Calculations on self-adsorbed atomic Pt on Pt(111) (cell cross-section 1.29 nm^2) with optB88-vdW//rev-vdW-DF2 (remark: not checked against measurements; lies above a mixture of thinner and denser layers in rev-vdW-DF2) yield an E_f per adsorbate at 2.3 nm⁻² (average, referenced to bulk Pt) of 0.78 eV, an E_f per adsorbate at 4.7 nm⁻² (average, referenced to bulk Pt) of 0.60 eV, an E_f per adsorbate at 7.0 nm⁻² (average, referenced to bulk Pt) of 0.44 eV, an E_f per adsorbate at 9.3 nm⁻² (average, referenced to bulk Pt) of 0.30 eV and an E_f per adsorbate at 11.7 nm⁻² (average, referenced to bulk Pt) of 0.19 eV.
With optB88-vdW//rev-vdW-DF2, we obtain for an adlayer of MoCp on Mo(321) (cell cross-section 1.67 nm^2) (remark: not checked against measurements; at best metastable in rev-vdW-DF2) a ΔE_f per adsorbate at 3.0 nm^-2 vs. Mo(s), CH4(g), H2(g), mean of 3.87 eV.
Calculations on an overlayer of SiH species on the ZrSi2(021) slab terminated by Si atoms (bulk axes c < a < b) (cell cross-section 0.92 nm^2) with RPBE//rev-vdW-DF2 (remark: not checked against measurements; lies above a mixture of thinner and denser layers in rev-vdW-DF2) yield an E_f per adsorbate at 4.4 nm⁻² (average, referenced to SiH4(g) and H2(g)) of -0.20 eV.
With r2SCAN+rVV10//rev-vdW-DF2, we obtain for an adlayer of HfCp on Si-terminated HfSi(210) (axes b < c < a) (cell cross-section 1.07 nm^2) (remark: not checked against measurements; lies above a mixture of thinner and denser layers in rev-vdW-DF2) a ΔE_f per adsorbate at 1.9 nm^-2 vs. Hf(s), CH4(g), H2(g), mean of 4.95 eV.
Calculations on the N(CH3)2* adlayer on C49-TiSi2(021) (Si termination, a < c < b) (cell cross-section 1.36 nm^2) with r2SCAN+rVV10//rev-vdW-DF2 (remark: not checked against measurements) yield a coverage-dependent average formation energy per adsorbate, θ = 5.2 nm⁻², relative to CH4, NH3 and H2 in the gas phase of 1.49 eV and a coverage-dependent average formation energy per adsorbate, θ = 5.9 nm⁻², relative to CH4, NH3 and H2 in the gas phase of 1.72 eV.
Calculations on CH3O on Ni-terminated delta-Ni2Si(100), cell setting b < a < c (cell cross-section 1.05 nm^2) with rev-vdW-DF2 (remark: not checked against measurements; the surface itself rearranges) yield a coverage-dependent average formation energy per adsorbate, θ = 8.6 nm⁻², relative to CH4, H2O and H2 in the gas phase of 0.69 eV and a coverage-dependent average formation energy per adsorbate, θ = 9.6 nm⁻², relative to CH4, H2O and H2 in the gas phase of 0.78 eV.
Calculations on an adlayer of atomic H on Si-terminated CoSi2(111) (1.12 nm² cell) with rev-vdW-DF2 (remark: not checked against measurements; lies above a mixture of thinner and denser layers in rev-vdW-DF2) yield an average formation energy per adsorbed species at 8.1 per square nanometre, relative to H2 in the gas phase of -0.27 eV.
Calculations on the SiH3* adlayer on hexagonal MoSi2(10-11) (Si termination) (cell cross-section 1.07 nm^2) with r2SCAN+rVV10//rev-vdW-DF2 (remark: not checked against measurements) yield an E_f per adsorbate at 0.9 nm⁻² (average, referenced to SiH4(g) and H2(g)) of -0.92 eV, an E_f per adsorbate at 2.8 nm⁻² (average, referenced to SiH4(g) and H2(g)) of -0.78 eV and an E_f per adsorbate at 3.7 nm⁻² (average, referenced to SiH4(g) and H2(g)) of -0.66 eV.
With RPBE//rev-vdW-DF2, we obtain for an adlayer of atomic C on Si-terminated IrSi(011) (axes b < a < c) (1.57 nm² cell) (remark: not checked against measurements) an E_f per adsorbate at 0.6 nm⁻² (average, referenced to CH4(g) and H2(g)) of 3.12 eV and an E_f per adsorbate at 2.5 nm⁻² (average, referenced to CH4(g) and H2(g)) of 3.02 eV.
Calculations on HCOO on Ru(10-11) (cell cross-section 0.93 nm^2) with rev-vdW-DF2 yield a coverage-dependent average formation energy per adsorbate, θ = 1.1 nm⁻², relative to H2O, CH4 and H2 in the gas phase of 0.52 eV, a coverage-dependent average formation energy per adsorbate, θ = 2.2 nm⁻², relative to H2O, CH4 and H2 in the gas phase of 0.52 eV, a coverage-dependent average formation energy per adsorbate, θ = 3.2 nm⁻², relative to H2O, CH4 and H2 in the gas phase of 0.54 eV, a coverage-dependent average formation energy per adsorbate, θ = 4.3 nm⁻², relative to H2O, CH4 and H2 in the gas phase of 0.53 eV, a coverage-dependent average formation energy per adsorbate, θ = 5.4 nm⁻², relative to H2O, CH4 and H2 in the gas phase of 0.57 eV and a coverage-dependent average formation energy per adsorbate, θ = 6.5 nm⁻², relative to H2O, CH4 and H2 in the gas phase of 0.59 eV.
With r2SCAN+rVV10//rev-vdW-DF2, we obtain for NH on Al-terminated theta-CuAl2(001) (cell cross-section 1.46 nm^2) (remark: not checked against measurements; lies above a mixture of thinner and denser layers in rev-vdW-DF2) an E_f per adsorbate at 6.2 nm⁻² (average, referenced to NH3(g) and H2(g)) of -1.50 eV and an E_f per adsorbate at 8.2 nm⁻² (average, referenced to NH3(g) and H2(g)) of -1.28 eV.
With optB88-vdW//rev-vdW-DF2, we obtain for the Ir(211) surface with a layer of adsorbed MeCp ligands (cell cross-section 1.82 nm^2) (remark: not checked against measurements; a forced packing, past saturation) an E_f per adsorbate at 3.8 nm⁻² (average, referenced to CH4(g) and H2(g)) of 5.00 eV and an E_f per adsorbate at 4.4 nm⁻² (average, referenced to CH4(g) and H2(g)) of 5.76 eV.
Calculations on CN-covered Al-terminated Al3Ti(110) (cell cross-section 1.4 nm^2) with RPBE//rev-vdW-DF2 (remark: not checked against measurements; the surface itself rearranges; may be far too high, as forms that rebuild the surface were set aside) yield a coverage-dependent average formation energy per adsorbate, θ = 7.1 nm⁻², relative to CH4, NH3 and H2 in the gas phase of 2.71 eV and a coverage-dependent average formation energy per adsorbate, θ = 8.6 nm⁻², relative to CH4, NH3 and H2 in the gas phase of 2.78 eV.
With rev-vdW-DF2, we obtain for an adlayer of atomic F on Si-terminated TiSi(210) (axes b < c < a) (0.97 nm² cell) (remark: not checked against measurements; lies above a mixture of thinner and denser layers in rev-vdW-DF2) an average formation energy per adsorbed species at 6.2 per square nanometre, relative to F2 in the gas phase of -3.89 eV, an average formation energy per adsorbed species at 8.2 per square nanometre, relative to F2 in the gas phase of -3.81 eV, an average formation energy per adsorbed species at 10.3 per square nanometre, relative to F2 in the gas phase of -3.76 eV and an average formation energy per adsorbed species at 12.3 per square nanometre, relative to F2 in the gas phase of -3.74 eV.
Calculations on the (110) facet of CoAl, Al/Co-terminated, with adsorbed CHC (cell cross-section 0.91 nm^2) with rev-vdW-DF2 (remark: not checked against measurements; lies above a mixture of thinner and denser layers in rev-vdW-DF2) yield an E_f per adsorbate at 2.2 nm⁻² (average, referenced to CH4(g) and H2(g)) of 2.37 eV and an E_f per adsorbate at 3.3 nm⁻² (average, referenced to CH4(g) and H2(g)) of 2.34 eV.
Calculations on an adlayer of atomic O on Al-terminated γ-TiAl(110) (1.37 nm² cell) with rev-vdW-DF2 (remark: not checked against measurements; lies above a mixture of thinner and denser layers in rev-vdW-DF2) yield an average formation energy per adsorbed species at 2.2 per square nanometre, relative to O2 in the gas phase of -4.57 eV and an average formation energy per adsorbed species at 4.4 per square nanometre, relative to O2 in the gas phase of -4.49 eV.